## monoclinic hafnia (P2_1/c), (Nb_Hf–Si_Hf) defect complex, M_tot = 1 μ_B at q = +2, M_tot = 0 μ_B at q = +1
r2SCAN + one-dimensional multiphonon theory with HSE06 coupling results
remark: the same atoms are lower as another defect; one charge would lose its carrier to a band; the host also self-traps holes; from an extrapolated curve; such values missed their lab check badly, and real capture can be far faster
hole capture cross section by direct multiphonon emission at 300 K for the defect in charge state +1: 7.9e-23 cm²

## interstitial H in a non-crystalline Al-Sn-Zn mixed oxide (Al:Sn:Zn = 1:2:4 by moles of metal), average over sites, Fermi energy at the conduction band bottom, with respect to ½H2
HSE06 (relaxed in HSE06) results
remark: a learned potential made the glass; not checked against measurements
E^f (q = +1): -0.45 eV
q = -1 formation energy (hydride-only data for q = -1): 0.72 eV

## transition state for N diffusion into Ni/Si-terminated NiSi(010), b < a < c convention, 1.7 N/nm², between the global surface minimum and the most stable site in the first 2.15 Å
rev-vdW-DF2 results
remark: a whole plane shifted sideways, so it may depend on the slab's size
wavenumber ν̃ of the lower of two localised N modes across the path in a static lattice: 405 1/cm
wavenumber ν̃ of the higher of two localised N modes across the path in a static lattice: 703 1/cm

## Si0.5Ge0.5(100)-p(2×2) buckled-dimer surface, no adsorbates, etch step NF3(g) → F (on 1 Si) + NF2 (on 1 Ge) (NF3 breaking its N-F bond), simulation box with 1.22 nm² in-plane area
transition-state theory on r2SCAN+rVV10 results
remark: not checked against measurements; one random arrangement of the alloy
log₁₀[r(1 Torr, 25 °C)/s⁻¹] for reaction from the gas phase (r per free site): 3.8
log₁₀[r(1 Torr, 250 °C)/s⁻¹] for reaction from the gas phase (r per free site): 3.2
log₁₀[r(1 Torr, 600 °C)/s⁻¹] for reaction from the gas phase (r per free site): 3.2
log10 of the rate constant in s⁻¹ for passage from the adsorbed state through the TS at 25 °C: 10.5
log10 of the rate constant in s⁻¹ for passage from the adsorbed state through the TS at 250 °C: 11.6
log10 of the rate constant in s⁻¹ for passage from the adsorbed state through the TS at 600 °C: 12.2

## amorphous In-Ga-Zn oxide (In:Ga:Zn = 2:1:3), Zn atom (bonded to 4 O; 3.91 Å from the defect) at an O vacancy (charge 0; the missing O was bonded to 3 In and 1 Zn; nearest metals In at 1.9 Å, Zn at 2.3 Å, In at 2.4 Å, In at 2.5 Å and Zn at 2.8 Å)
DFT (r2SCAN) results
remark: such values missed their lab check; a learned potential made the glass; it may ionize in a larger cell
C_Q(⁶⁷Zn): -16.5 MHz
quadrupolar asymmetry: 0.74

## a-InGaZnO4 (6.9 OH/nm²), C atom (bonded to 3 H and Pt; one of 3 alike) of intact adsorbed Pt(MeCp)Me3, θ = 0.86 nm⁻²
r2SCAN on r2SCAN+rVV10 geometries results
remark: one small patch, and a learned potential made the glass; the surface is metastable, as it has a lower form; partly dissociated, with a bond stretched by over 18%; a bond of the surface opens
ground-state q_Bader(C): -0.06 e
final-state Bader charge of C, including the core-hole charge: -1.02 e
number of electrons gained by the adsorbate on core-hole formation from Bader analysis, which overestimates the charge transfer: 0.21
difference between the highest and lowest initial-state C 1s shifts of like atoms: 0.18 eV

## bare Ru(0001) surface, one impact of a neutral 50 eV Ar atom, arriving at 90° to the surface plane, directed at a point 0.1 Å from the highest ruthenium atom, line of approach 0.10 Å from top Ru and 1.48 Å from Ru 2.0 Å down from the top, target at 0 K
r2SCAN+rVV10 on r2SCAN geometries results
remark: not checked against measurements; one trajectory, not a mean
post-impact energy of the relaxed slab and all species leaving it, kinetic energy excluded, with respect to the original slab and the isolated projectile: 8.36 eV

## polar orthorhombic (Pca21) HfO2 with Er on 6.25% of the cation sites and compensating vacancies on 1.56% of the O sites, epitaxially strained to the (001) plane of the polar phase at -2% biaxial strain, in its own lowest-energy orientation, single Hf30Er2O63 SQS
r2SCAN+rVV10 results
effective coordination number (ECN) of Er: 6.3
mean bond length at Er sites: 2.243 angstrom
effective coordination number (ECN) of Hf: 6.7
mean bond length at Hf sites: 2.127 angstrom
effective coordination number (ECN) of O: 3.4
mean bond length at O sites: 2.130 angstrom